Computed values

ZrO2 + 12.5 at.% Ti (cation basis), orthorhombic Pbca, antipolar, Zr28Ti4O64 SQS supercell, one configuration, matched to the polar phase's (111) plane at 0% biaxial strain, own lowest-energy orientation by r²SCAN+rVV10 (remark: not checked against measurements) -> shortest lattice parameter of the pseudocubic cell 4.995 angstrom, middle pseudocubic lattice parameter 5.053 angstrom, long-axis lattice parameter of the pseudocubic cell 5.239 angstrom